Compound & Space group & Method & Result \\
\hline
C11H9F3N4O7S & P-1 & r2SCAN+rVV10 & occupation n_2p per C atom 2.6; centre of gravity of the occupied C 2p states with respect to the top of the valence band -5.08 eV; occupation n_1s per H atom 0.7; centre of gravity of the occupied H 1s states with respect to the top of the valence band -5.77 eV; occupation n_2p per O atom 4.6; centre of gravity of the occupied O 2p states with respect to the top of the valence band -2.92 eV \\
TlV$_{3}$S$_{5}$ & No. 12 & DFT (r2SCAN) & μ$_{0M}$ 0.13 T; degree of spin polarisation at the Fermi energy 99 % \\
Mn$_{2}$Zr$_{3}$Se$_{8}$ & No. 12 & r2SCAN+rVV10 & K/G 1.75; longitudinal speed of sound 3.79 km/s; transverse wave speed c$_{T}$ 2.15 km/s; Debye-averaged speed of sound 2.40 km/s; Debye temperature 246 K; minimum lattice contribution to the thermal conductivity 0.54 W/(m K) \\
Mn3Ni4Zn & R-3m & DFT (r2SCAN) & shortest Mn–Ni bond length 2.49 Å; shortest Ni–Zn bond length 2.52 Å \\
V$_{3}$Se$_{2}$S$_{2}$ & No. 12 & DFT (r2SCAN) & K/G 1.36; longitudinal speed of sound 5.52 km/s; transverse wave speed c$_{T}$ 3.36 km/s; Debye-averaged speed of sound 3.71 km/s; Debye temperature 420 K; minimum lattice contribution to the thermal conductivity 0.98 W/(m K) \\
Ba$_{2}$ScMoO$_{6}$ & No. 136 & r2SCAN+U & electron density-of-states effective mass 0.93 mₑ; conduction band effective density of states N$_{c}$ at 300 K 2.2e+19 cm⁻³; separation between the lowest conduction band and the next one of the same spin 0.00 eV; absolute energy difference between the majority- and minority-spin conduction band edges 0.53 eV; hole mass 2.9 mₑ; valence-band density-of-states effective mass 3.7 mₑ \\
MgPd6Ag2 & P42/mnm & DFT (r2SCAN) & enthalpy of formation -0.22 eV atom⁻¹ \\
K2As & R-3m & r2SCAN+rVV10 & arsenic electric field gradient (V$_{zz}$) 29.2 ×10²¹ V/m²; EFG asymmetry parameter η at the As site 0.00; absolute value of eQV_zz/h at the arsenic nucleus 219 MHz; position of the highest-frequency peak in the arsenic NQR spectrum 110 MHz \\